Simulation summary

1. InGaNAs (space group R3m), -1% biaxial strain in the (0001) plane: r²SCAN volume 18.8 Å3/atom
2. orthorhombic GaLiSeS (space group I212121, orthorhombic), ε_biax = +1.5% in the (001) plane: HSEsol volume 21.3 Å3/atom
3. tetragonal AlBa2 (space group I4/mmm, tetragonal): PET-MAD-S 1.6 (machine-learned potential) volume 44.9 Å3/atom
4. rhombohedral CdMgO2 (space group R3m, rhombohedral), at 4 gigapascals: GGA-PBEsol volume 13.5 Å3/atom